DFT results

ZrSiTe, sheet, +3% uniaxial strain along a shortest lattice vector, other dimensions held; CHGNet 0.3.0 (machine-learned potential); elastic strain energy 7.638 meV per atom; σ_2D (uniaxial, tensile positive) 3.324 N/m
ZrWSiGe3 in C2; MS0; density of states N(E) averaged over approximately E_F ± 0.2 eV 0.252 states/eV per atom
SnAuSb in F-43m; DFT-HSE06 (remark: doubtful); density of states N(E) averaged over approximately E_F ± 0.2 eV 0.238 states/eV per atom
Cs2PbHgCl6 in Fm-3m, -3.6% uniaxial strain along [111]; DFT-PBEsol; volume per atom 32 Å³ per atom
HgCd4SSe4 in R3m, on the lattice of HgZn4SSe4; DFT-HSE06; calculated band gap 1.3 eV
TiSnTeS3, sheet, on the lattice of ZrSnTeS3; TASK (remark: doubtful); electron work function 5.8 eV
Ni2Mn in Immm; PBEsol+SOC (remark: not the ground state); density of states N(E) averaged over approximately E_F ± 0.2 eV 1.668 states/eV per atom; maximum spin magnetic moment on a single atom 1.825 μB; maximum on-site orbital magnetic moment (absolute value) 0.015 μB
Co3Si in Pm-3m, ferromagnetically ordered; DFT-HSE06 (remark: doubtful: it includes the strain energy of another functional's geometry); formation energy from the elements -0.2 eV per atom